Sc2TeS in P4/mmm, on the lattice of Sc2TeSe
functional: r²SCAN
density of states N(E) averaged over approximately E_F ± 0.2 eV: 0.734 states/eV per atom
average v_F: 5.247 10⁵ m/s
isotropic shear modulus μ (Hill approximation): 34.20 GPa
E_Hill: 87.04 GPa
elastic stiffness constant C11: 109.3 GPa
elastic stiffness constant C12: 61.84 GPa

3R-tungsten disulfide
functional: r²SCAN
electron effective mass: 0.57 mₑ

MgZn5S3Te3 in P3m1
functional: TASK
theoretical E_gap: 1.53 eV

C2H4N4 in P21/c
functional: rVV10
remark: without LO-TO splitting
highest Γ-point phonon frequency: 3219 cm^-1